Simulation summary

Task: estimate the HSE06 on r2SCAN geometries result for an O atom (bonded to 2 In and 1 Zn; 2.99 Å from the defect) at an O vacancy holding two H (charge 0; as two H on metals; the missing O was bonded to 1 In, 1 Ga and 1 Zn; nearest metals Ga at 1.7 Å, Zn at 2.1 Å, In at 2.2 Å, Zn at 3.4 Å and Ga at 3.5 Å) in amorphous In-Ga-Zn oxide (In:Ga:Zn = 2:1:2) (remark: such values missed their lab check; a learned potential made the glass).
Answer: quadrupole coupling C_Q of ¹⁷O 5.93 MHz

Q: What does LAK on r2SCAN geometries give for an O atom (bonded to 3 In and 1 Zn; to 4 In without the defect; 2.65 Å from the defect) at an O vacancy holding one H (charge -1; as H on metal; the missing O was bonded to 2 In and 2 Zn; nearest metals Zn at 1.7 Å, Zn at 2.0 Å, In at 2.3 Å, In at 2.4 Å and Ga at 3.5 Å) in amorphous phase of In-Ga-Zn-O with 5:1:3 cation stoichiometry (remark: such values missed their lab check; a learned potential made the glass; it may ionize in a larger cell; metals trap two of the electrons, and in HSE06 such forms are almost never as stable as charge +1)?
A: The quadrupole coupling C_Q of ¹⁷O is -3.00 MHz.

Task: estimate the HSE06 on r2SCAN geometries result for an O atom (bonded to 3 Ga; 3.18 Å from the defect) at an O vacancy (charge 0; the missing O was bonded to 3 Ga; nearest metals Ga at 1.6 Å, Ga at 1.7 Å, Ga at 2.1 Å, Zn at 2.8 Å and Ga at 3.0 Å) in a-Ga-Zn-O (cation ratio Ga:Zn = 5:1) (remark: such values missed their lab check; a learned potential made the glass).
Answer: quadrupole coupling C_Q of ¹⁷O 3.86 MHz

Q: What does LAK on r2SCAN geometries give for an O atom (bonded to 3 In at 2.05 to 2.13 Å) in amorphous In-Ga oxide (In:Ga = 3:1) (defect-free, quenched sample 8) (remark: such values missed their lab check; a learned potential made the glass)?
A: The quadrupole coupling C_Q of ¹⁷O is 4.95 MHz.

Q: What does LAK on r2SCAN geometries give for an O atom (bonded to 1 In and 2 Ga; 2.66 Å from the defect) at an O vacancy (charge +2; the missing O was bonded to 1 In, 1 Ga and 1 Zn; nearest metals Ga at 2.4 Å, Zn at 2.6 Å, In at 2.6 Å, Ga at 2.8 Å and Ga at 2.9 Å) in amorphous phase of In-Ga-Zn-O with 1:4:1 cation stoichiometry (remark: such values missed their lab check; a learned potential made the glass)?
A: The quadrupole coupling C_Q of ¹⁷O is 4.95 MHz.

Q: What does LAK on r2SCAN geometries give for an O atom (bonded to 2 Ga and 1 Zn; 3.18 Å from the defect) at an O vacancy holding one H (charge +1; as H on metal; the missing O was bonded to 1 Ga and 3 Zn; nearest metals Zn at 1.7 Å, Zn at 2.0 Å, Ga at 2.1 Å, Zn at 2.9 Å and Ga at 3.4 Å) in amorphous Ga-Zn oxide (Ga:Zn = 1:1) (remark: such values missed their lab check; a learned potential made the glass)?
A: The quadrupole coupling C_Q of ¹⁷O is 5.02 MHz.

Task: estimate the r2SCAN with semicore states result for an O atom (bonded to 1 Ga and 2 Zn at 1.84 to 2.03 Å) in a-Ga-Zn-O (cation ratio Ga:Zn = 1:2) (non-defective cell, melt-quench realization 6) (remark: such values missed their lab check; a learned potential made the glass).
Answer: quadrupole coupling C_Q of ¹⁷O 3.96 MHz

Q: What does LAK on r2SCAN geometries give for an O atom (bonded to 3 Ga; to 1 In and 2 Ga without the defect; 2.46 Å from the defect) at an O vacancy with two H 4.0 and 5.8 Å away (charge +2; as one H on metal and a hydroxyl; the missing O was bonded to 3 Ga; the metals nearest to the vacant site are Ga at 2.1 Å, Ga at 2.2 Å, Ga at 2.6 Å, Ga at 2.8 Å and Ga at 3.0 Å) in a-In-Ga-O (cation ratio In:Ga = 1:5) (remark: such values missed their lab check; a learned potential made the glass; includes a lasting rearrangement of the glass)?
A: The quadrupole coupling C_Q of ¹⁷O is 4.93 MHz.

Task: estimate the HSE06 on r2SCAN geometries result for an O atom (bonded to 2 Ga and 2 Zn; 3.33 Å from the defect) at interstitial H (charge -1; as a hydroxyl; nearest metals Ga at 2.4 Å, Zn at 2.7 Å, Ga at 2.7 Å, Ga at 3.0 Å and Zn at 3.1 Å) in a-Ga-Zn-O (cation ratio Ga:Zn = 2:1) (remark: such values missed their lab check; a learned potential made the glass; metals trap two of the electrons).
Answer: quadrupole coupling C_Q of ¹⁷O 2.35 MHz

Q: What does LAK on r2SCAN geometries give for an O atom (bonded to 4 In at 2.16 to 2.60 Å) in In₂O₃ in the amorphous state (non-defective cell, melt-quench realization 5) (remark: such values missed their lab check; a learned potential made the glass)?
A: The quadrupole coupling C_Q of ¹⁷O is -2.40 MHz.

Q: What does LAK on r2SCAN geometries give for an O atom (bonded to 4 In; 3.62 Å from the defect) at interstitial H (charge -1; as a hydroxyl; nearest metals Ga at 2.7 Å, Zn at 2.7 Å, In at 2.8 Å, In at 3.0 Å and In at 3.2 Å) in amorphous phase of In-Ga-Zn-O with 10:1:1 cation stoichiometry (remark: such values missed their lab check; a learned potential made the glass; it may ionize in a larger cell; metals trap two of the electrons, and in HSE06 such forms are almost never as stable as charge +1; includes a lasting rearrangement of the glass)?
A: The quadrupole coupling C_Q of ¹⁷O is 2.12 MHz.

Q: What does r²SCAN give for an O atom (bonded to 2 In and 1 Ga; 2.65 Å from the defect) at interstitial H (charge -1; as H on metal; nearest metals Ga at 1.5 Å, In at 2.5 Å, Ga at 2.6 Å, Ga at 3.1 Å and In at 3.4 Å) in amorphous In-Ga oxide (In:Ga = 2:1) (remark: such values missed their lab check; a learned potential made the glass; usually not the lowest form at this charge; includes a lasting rearrangement of the glass)?
A: The quadrupole coupling C_Q of ¹⁷O is 5.34 MHz and the field-gradient asymmetry η is 0.47.

Q: What does LAK on r2SCAN geometries give for an O atom (bonded to 2 In and 2 Ga; 3.50 Å from the defect) at an O vacancy (charge +2; the missing O was bonded to 2 In and 2 Zn; nearest metals In at 2.0 Å, In at 2.2 Å, Zn at 2.6 Å, Zn at 2.9 Å and Zn at 3.1 Å) in amorphous phase of In-Ga-Zn-O with 3:1:1 cation stoichiometry (remark: such values missed their lab check; a learned potential made the glass; includes a lasting rearrangement of the glass; the sign means little, as η is near 1)?
A: The quadrupole coupling C_Q of ¹⁷O is -1.62 MHz.

Task: estimate the r²SCAN result for an O atom (bonded to 2 In and 1 Zn; 3.83 Å from the defect) at interstitial H (charge +1; as a hydroxyl; nearest metals In at 2.5 Å, In at 2.6 Å, In at 2.7 Å, Ga at 2.7 Å and Zn at 3.0 Å) in amorphous In-Ga-Zn oxide (In:Ga:Zn = 5:1:6) (remark: such values missed their lab check; a learned potential made the glass).
Answer: quadrupole coupling C_Q of ¹⁷O 3.41 MHz and field-gradient asymmetry η 0.65

Task: estimate the LAK on r2SCAN geometries result for an O atom (bonded to 2 In and 1 Ga; 3.44 Å from the defect) at an O vacancy (charge 0; the missing O was bonded to 1 In and 2 Ga; nearest metals Ga at 1.5 Å, In at 1.9 Å, Ga at 2.4 Å, In at 3.2 Å and Ga at 3.6 Å) in amorphous In-Ga oxide (In:Ga = 1:2) (remark: such values missed their lab check; a learned potential made the glass).
Answer: quadrupole coupling C_Q of ¹⁷O 4.77 MHz

Q: What does HSE06 on r2SCAN geometries give for an O atom (bonded to 3 In; 3.92 Å from the defect) at interstitial H (charge -1; as a hydroxyl; nearest metals Ga at 2.5 Å, In at 2.5 Å, In at 2.7 Å, In at 2.7 Å and In at 2.8 Å) in a-In-Ga-O (cation ratio In:Ga = 1:1) (remark: such values missed their lab check; a learned potential made the glass; it may ionize in a larger cell; metals trap two of the electrons, and in HSE06 such forms are almost never as stable as charge +1; includes a lasting rearrangement of the glass)?
A: The quadrupole coupling C_Q of ¹⁷O is 7.12 MHz.

Q: What does LAK on r2SCAN geometries give for an O atom (bonded to 1 In and 3 Zn; 4.00 Å from the defect) at interstitial H (charge +1; as a hydroxyl; nearest metals Zn at 2.4 Å, Zn at 2.5 Å, In at 2.7 Å, In at 2.7 Å and Zn at 3.0 Å) in a-In-Zn-O (cation ratio In:Zn = 1:2) (remark: such values missed their lab check; a learned potential made the glass)?
A: The quadrupole coupling C_Q of ¹⁷O is -1.37 MHz.

Q: What does LAK on r2SCAN geometries give for an O atom (bonded to 3 Ga; 3.36 Å from the defect) at interstitial H (charge +1; as a hydroxyl; nearest metals Ga at 2.5 Å, Ga at 2.5 Å, Ga at 2.8 Å, Ga at 2.9 Å and Ga at 3.2 Å) in Ga₂O₃ in the amorphous state (remark: such values missed their lab check; a learned potential made the glass; includes a lasting rearrangement of the glass)?
A: The quadrupole coupling C_Q of ¹⁷O is 6.17 MHz.

Q: What does r²SCAN give for an O atom (bonded to 2 In, 1 Ga and 1 Zn; 3.24 Å from the defect) at an O vacancy holding one H (charge -1; as H on metal; the missing O was bonded to 1 In and 2 Ga; nearest metals Ga at 1.7 Å, Ga at 1.8 Å, In at 2.4 Å, Zn at 2.8 Å and Zn at 3.2 Å) in amorphous InGaZnO4 (remark: such values missed their lab check; a learned potential made the glass; metals trap two of the electrons, and in HSE06 such forms are almost never as stable as charge +1)?
A: The quadrupole coupling C_Q of ¹⁷O is -1.69 MHz and the field-gradient asymmetry η is 0.12.

Q: What does HSE06 on r2SCAN geometries give for an O atom (bonded to 4 Zn; 2.80 Å from the defect) at an O vacancy holding two H (charge +2; as one H on metal and a hydroxyl; the missing O was bonded to 2 In and 2 Zn; nearest metals Zn at 1.9 Å, Zn at 1.9 Å, In at 2.6 Å, In at 2.9 Å and Zn at 3.3 Å) in a-In-Zn-O (cation ratio In:Zn = 1:5) (remark: such values missed their lab check; a learned potential made the glass)?
A: The quadrupole coupling C_Q of ¹⁷O is 3.13 MHz.

Q: What does LAK on r2SCAN geometries give for an O atom (bonded to 3 In and 1 Zn at 2.08 to 2.15 Å) in a-In-Zn-O (cation ratio In:Zn = 2:1) (non-defective cell, melt-quench realization 4) (remark: such values missed their lab check; a learned potential made the glass)?
A: The quadrupole coupling C_Q of ¹⁷O is 2.48 MHz.

Task: estimate the r²SCAN result for an O atom (bonded to 4 In; 3.84 Å from the defect) at an O vacancy holding one H (charge -1; as H on metal; the missing O was bonded to 4 In; nearest metals In at 1.9 Å, In at 2.0 Å, In at 2.3 Å, In at 2.9 Å and Zn at 3.7 Å) in a-In-Zn-O (cation ratio In:Zn = 5:1) (remark: such values missed their lab check; a learned potential made the glass; it may ionize in a larger cell; metals trap two of the electrons, and in HSE06 such forms are almost never as stable as charge +1).
Answer: quadrupole coupling C_Q of ¹⁷O -1.42 MHz and field-gradient asymmetry η 0.13

Q: What does HSE06 on r2SCAN geometries give for an O atom (bonded to 2 In and 1 Ga; 3.03 Å from the defect) at an O vacancy holding one H (charge +1; as H on metal; the missing O was bonded to 1 In and 2 Ga; nearest metals Ga at 1.8 Å, In at 1.9 Å, Ga at 2.8 Å, Ga at 3.3 Å and Ga at 3.4 Å) in amorphous In-Ga-Zn oxide (In:Ga:Zn = 2:3:1) (remark: such values missed their lab check; a learned potential made the glass)?
A: The quadrupole coupling C_Q of ¹⁷O is 5.07 MHz.

Q: What does r²SCAN give for an O atom (bonded to 2 Ga and 2 Zn; 4.00 Å from the defect) at an O vacancy (charge +2; the missing O was bonded to 1 In, 1 Ga and 1 Zn; nearest metals Zn at 2.5 Å, In at 2.8 Å, Ga at 2.9 Å, Ga at 3.2 Å and Zn at 3.3 Å) in amorphous phase of In-Ga-Zn-O with 1:2:1 cation stoichiometry (remark: such values missed their lab check; a learned potential made the glass)?
A: The quadrupole coupling C_Q of ¹⁷O is -2.02 MHz and the field-gradient asymmetry η is 0.77.

Q: What does HSE06 on r2SCAN geometries give for an O atom (bonded to 1 In and 2 Ga; 3.08 Å from the defect) at an O vacancy holding two H (charge +2; as one H on metal and a hydroxyl; the missing O was bonded to 1 In, 1 Ga and 1 Zn; nearest metals Zn at 1.9 Å, Ga at 1.9 Å, In at 2.3 Å, Ga at 3.3 Å and In at 3.7 Å) in amorphous phase of In-Ga-Zn-O with 3:2:1 cation stoichiometry (remark: such values missed their lab check; a learned potential made the glass)?
A: The quadrupole coupling C_Q of ¹⁷O is 5.37 MHz.